First-principles data

Compound	Symmetry	System	Theory	Result
InCuPt2	P4/mmm	DFT-r2SCAN optimised crystal structure	DFT-r2SCAN	ρ₀λ product along a (constant mean free path approximation) 18.3 ×10⁻¹⁶ Ω m²; ρ₀λ product along c (constant mean free path approximation) 11.4 ×10⁻¹⁶ Ω m²; resistivity times electron mean free path (same λ for all states, from the directional mean of the conductivity) 15.2 ×10⁻¹⁶ Ω m²
VYB4	Pbam	crystal structure from r2SCAN, cell edges c, a, b in order of increasing length	DFT-HSE06	ρ₀λ product along a (constant mean free path approximation) 75.8 ×10⁻¹⁶ Ω m²; ρλ along the b axis at constant λ 57.9 ×10⁻¹⁶ Ω m²; ρ₀λ product along c (constant mean free path approximation) 32.5 ×10⁻¹⁶ Ω m²; resistivity times electron mean free path (same λ for all states, from the directional mean of the conductivity) 49.0 ×10⁻¹⁶ Ω m²
AlNi2Lu2	Immm	crystal structure from r²SCAN, cell edges a, b, c in order of increasing length	DFT-r2SCAN	ρ₀λ product along a (constant mean free path approximation) 9.12 ×10⁻¹⁶ Ω m²; ρλ along the b axis at constant λ 27.5 ×10⁻¹⁶ Ω m²; ρ₀λ product along c (constant mean free path approximation) 13.3 ×10⁻¹⁶ Ω m²; resistivity times electron mean free path (same λ for all states, from the directional mean of the conductivity) 13.6 ×10⁻¹⁶ Ω m²
SrIr2B2	Fddd	r2SCAN structure, axes a < b < c	DFT-PBEsol	ρ₀λ product along a (constant mean free path approximation) 40.9 ×10⁻¹⁶ Ω m²; ρλ along the b axis at constant λ 26.8 ×10⁻¹⁶ Ω m²; ρ₀λ product along c (constant mean free path approximation) 58.0 ×10⁻¹⁶ Ω m²; resistivity times electron mean free path (same λ for all states, from the directional mean of the conductivity) 38.0 ×10⁻¹⁶ Ω m²